Simulation summary

AlBNAs (R3m) | DFT-PBEsol (remark: without LO-TO splitting) | highest zone-center phonon frequency 864 cm-1
tetragonal BaO₂ (I4/mmm) | PBE0@PBE | calculated band gap 4.66 eV